Simulation summary

When monoclinic HfSe2Te2Ti (Pm, no. 6) is calculated with rVV10, the E_f is -0.93 eV per atom. When ZrPtSe3Te (P3m1) is calculated with DFT-r2SCAN (remark: doubtful: it includes the strain energy of another functional's geometry), the E_f is -0.99 eV per atom. When trigonal AgRh2Ru3 (P3m1, no. 156) is calculated with r2SCAN+rVV10, the E_f is 0.16 eV per atom. We ran DFT-r2SCAN on In3AlP2As2 (R3m) and found that its E_f is -0.44 eV per atom. We ran MS2 on ZrTaPt (P4/nmm) (remark: doubtful: it includes the strain energy of another functional's geometry) and found that its E_f is -0.48 eV per atom. We ran DFT-PBEsol on tetragonal AuCaCd3 (I4mm, no. 107) and found that its E_f is -0.34 eV per atom. We ran MACE-MPA-0 (machine-learned potential) on tetragonal Al3Ru4Ti (I4/mmm, no. 139) and found that its E_f is -0.73 eV per atom. When Ta2Cu2Si2AsP (P4mm) is calculated with AM05, the E_f is -0.39 eV per atom. We ran r2SCAN+rVV10 on MnPdO4 (P-1) and found that its E_f is -1.22 eV per atom. When monoclinic HfSi6TiW (P2, no. 3) is calculated with DFT-PBEsol, the E_f is -0.57 eV per atom. We ran r2SCAN+D3(BJ) on V4SeS7 (R3m) and found that its E_f is -1.06 eV per atom. We ran r2SCAN+SOC on rhombohedral AsGaGe (R-3m, no. 166) and found that its E_f is -0.22 eV per atom. We ran DFT-r2SCAN on rhombohedral BCl2KSe3Zn2 (R32, no. 155) and found that its E_f is -0.96 eV per atom. When cubic AsRhZr (F-43m, no. 216) is calculated with SCAN, the E_f is -1.21 eV per atom. When Hg4BeS4Te (Imm2) is calculated with PET-MAD-S 1.6 (machine-learned potential), the E_f is -0.33 eV per atom. We ran DFT-r2SCAN on luzonite-type In0.25Ga0.75P and found that its E_f is -0.46 eV per atom. We ran DFT-PBEsol on HfSn3O8 (Pmmm) and found that its E_f is -2.18 eV per atom. We ran SevenNet-0 (machine-learned potential) on hexagonal InO2SZr4 (P-6m2, no. 187) and found that its E_f is -1.56 eV per atom. We ran SCAN+rVV10 on monoclinic Ge2Lu2O7 (C2/m, no. 12) and found that its E_f is -2.88 eV per atom. When ZrTeSe2S2 (P-1) is calculated with rev-vdW-DF2 (remark: doubtful: it includes the strain energy of another functional's geometry), the E_f is -0.76 eV per atom. We ran DFT-r2SCAN on rhombohedral Ge2Mg (R-3m, no. 166) and found that its E_f is -0.05 eV per atom. When BiTeO (I4/mmm) is calculated with DFT-HSE06 (remark: doubtful: it includes the strain energy of another functional's geometry), the E_f is -0.63 eV per atom. We ran DFT-r2SCAN on monoclinic Au3CuNi6Zn2 (C2/m, no. 12) (remark: doubtful) and found that its E_f is -0.02 eV per atom. We ran DFT-HSE06 on monoclinic KLaRbS4Y (P2/m, no. 10) and found that its E_f is -2.08 eV per atom. When tetragonal CaRhSi (P4/nmm, no. 129) is calculated with DFT-HSE06, the E_f is -0.95 eV per atom. We ran PET-OMat-S+D3(BJ) (machine-learned potential) on monoclinic BaRb2Te4Th (P2/m, no. 10) and found that its E_f is -1.34 eV per atom. We ran DFT-PBEsol on Mg3HgSe4 (P-43m) and found that its E_f is -0.95 eV per atom. We ran SCAN on MgZnGaAl2 (I4mm) (remark: doubtful: it includes the strain energy of another functional's geometry) and found that its E_f is -0.08 eV per atom. We ran DFT-HSE06 on cubic AuCuMgY (F-43m, no. 216) (remark: doubtful: it includes the strain energy of another functional's geometry) and found that its E_f is -0.51 eV per atom. We ran DFT-HSE06 on cubic Au2MgY (Fm-3m, no. 225) and found that its E_f is -0.78 eV per atom. When tetragonal Ba2HfS2Se2 (I4/mmm, no. 139) is calculated with DFT-r2SCAN, the E_f is -2.22 eV per atom. We ran PET-MAD-S 1.6 (machine-learned potential) on tetragonal MgSrZn5 (I-4m2, no. 119) and found that its E_f is -0.21 eV per atom.